Calculated properties

Within DFT (r2SCAN), a Ga atom (bonded to 4 O; 3.61 Å from the defect) at an O vacancy holding one H (charge +1; as H on metal; the missing O was bonded to 2 In, 1 Ga and 1 Zn; nearest metals In at 2.1 Å, Zn at 2.2 Å, Ga at 2.2 Å, In at 2.8 Å and Ga at 3.3 Å) in amorphous InGaZnO₄ quenched at 3 K/ps (remark: such values missed their lab check; a learned potential made the glass; includes a lasting rearrangement of the glass) is found to have a C_Q(⁷¹Ga) of 21.5 MHz and an EFG asymmetry parameter η of 0.45.